Computed values

silicon-I, point defect Pd_i, electrically neutral; r2SCAN; Pd-Si bond length (4 nearest Si atoms): 2.46 Å; 5th to 10th shortest Pd–Si interatomic distance: 2.74 Å